orthorhombic Cd₂HgZnSe₃S in Pmm2, No. 25, +2.4% biaxial (001) strain at constant perpendicular cell length | SCAN+rVV10 (remark: doubtful: the cell isn't fully relaxed) | E_strain 10.46 meV/atom | average in-plane stress (tensile positive) 2.743 GPa
trigonal ordered HgSe₀.₅Te₀.₅ in P3m1, No. 156, +2.25% uniaxial strain parallel to [1-100] | DFT-PBEsol | E_strain 1.720 meV/atom | tension-positive uniaxial stress 0.834 GPa
monoclinic NaGaAs in C2/m, No. 12, shear strain of +1.12% between the [001] and [010] directions | rSCAN | E_strain 0.127 meV/atom | σ_shear 0.155 GPa
Al5Sb3As2 in Cm, +0.75% biaxial strain in the (001) plane | BEEF-vdW | E_strain 0.957 meV/atom | average in-plane stress (tensile positive) 0.745 GPa
tetragonal Hf₂GeN₄ in I-42d, No. 122, +2.4% [001] uniaxial strain, lateral dimensions fixed | PET-OMAD-S+D3(BJ) (machine-learned potential) | E_strain 6.378 meV/atom | tension-positive uniaxial stress 6.675 GPa
Na4ZnAs2 in R-3m, -2.4% biaxial strain in the (0001) plane | DFT-PBEsol | E_strain 5.356 meV/atom | average in-plane stress (tensile positive) -1.411 GPa
Cd2SnO4 in Pbam, -1.2% biaxial strain in the (100) plane | DFT-PBEsol | E_strain 2.652 meV/atom | average in-plane stress (tensile positive) -2.836 GPa
monoclinic BiSAt in P2₁/m, No. 11, +3% uniaxial strain parallel to [100] | BEEF-vdW | E_strain 0.524 meV/atom | tension-positive uniaxial stress 0.140 GPa
trigonal AcHgO₆I in P312, No. 149, +2% (10-10) biaxial strain | DFT-r2SCAN | E_strain 4.432 meV/atom | average in-plane stress (tensile positive) 2.244 GPa
clausthalite (lead(II) selenide), shear strain of +3% between the [110] and [001] directions | DFT-r2SCAN | E_strain 1.514 meV/atom | σ_shear 0.549 GPa
wurtzite zinc(II) selenide in P6₃mc, No. 186, -0.5% uniaxial strain parallel to [11-20] | PBEsol+U | E_strain 0.136 meV/atom | tension-positive uniaxial stress -0.387 GPa
rhombohedral ordered In₀.₅Al₀.₅Sb in R3m, No. 160, +1.6% [11-20] uniaxial strain, lateral dimensions fixed | DFT-r2SCAN | E_strain 2.252 meV/atom | tension-positive uniaxial stress 1.377 GPa
trigonal barium zincate in P3₁21, No. 152, -2.4% uniaxial strain parallel to [0001] | DFT-PBEsol | E_strain 2.596 meV/atom | tension-positive uniaxial stress -2.110 GPa
trigonal Pd₂In₃ in P-3m1, No. 164, -2.4% (0001) biaxial strain | HSE03 (remark: doubtful: the k-mesh, or the interpolation on it, may be too coarse) | E_strain 9.676 meV/atom | average in-plane stress (tensile positive) -3.110 GPa
NaGeO6I in P312, -1% biaxial strain in the (0001) plane | DFT-PBEsol | E_strain 2.479 meV/atom | average in-plane stress (tensile positive) -3.156 GPa
fluorite-type PtGa2 in Fm-3m, +1% uniaxial strain along [001] | SevenNet-0 (machine-learned potential) | E_strain -0.137 meV/atom | tension-positive uniaxial stress -0.192 GPa